Q: What does DFT (r2SCAN) give for the (11-20) surface of AgAs₂LaZn (#156) (terminated by AgAs2LaZn over AgAs2LaZn, from the bulk band edges)?
A: The valence band maximum below the vacuum level is 3.89 eV.

Q: What does hybrid DFT (HSE06) give for a F-on-S substitution (FS) in stannite Cu₂GeHgS₄?
A: The (+1/0) CTL above the VBM is 1.08 eV and the (+1/0) CTL below the CBM is 0.00 eV.